Simulation summary

compound; space group; functional; E_form [eV/atom]; expt.
ordered Na0.5Li0.5Cl; P41212; r²SCAN; -2.1; -
NiMnO2(OH)2; C2/m; r2SCAN+rVV10; -1.5; -
ordered PdBr0.4Cl1.6; C2/m; r2SCAN+rVV10; -0.6; -
CaMgSe2; P3m1; HSE06; -1.7; -
La2O2Te; P-3m1; r²SCAN; -3.2; -
CaNi4B4; P42/nmc; PBE; -0.3; -
Hf9Re2Al3; P63/mmc; r²SCAN; -0.2; -
Ni3Ru2Re2O12; C2/m; PBE; -1.1; -
BaFe2OS2; Pmmn; r²SCAN; -1.5; -
LiBe2P2N5; Cmc21; r²SCAN; -1.1; -
LuTaOs2; Fm-3m; r²SCAN; -0.4; -
LiAgAl2S4; I-4; r2SCAN+rVV10; -1.2; -
Gd2U14O31; Fmm2; r2SCAN+U; -3.7; -
NiCrOF5; Pc; r2SCAN+U+rVV10; -2.3; -
LuMoO4Cl; P-1; r²SCAN; -2.7; -
ordered Sn0.5Ge0.5S; Cm; r2SCAN+rVV10; -0.4; -
CaCd(SeO3)2; P21/c; r²SCAN; -1.5; -
KNaSnTe5; I4/mcm; r²SCAN; -0.6; -
LiAg2VO4; Pc; r²SCAN; -1.7; -
Sc2Fe3Co; R-3m; PBE; -0.3; -
LiAlCrVO7; P1; r2SCAN+U; -2.4; -
LiCoSi2O6; P1; r2SCAN+U; -2.5; -
Li2O2; P-62m; r²SCAN; -1.5; Li2O2 (P63/mmc): formation enthalpy = -633 kJ/mol (298 K)
KPdO2(NO3); P3; r²SCAN; -0.8; -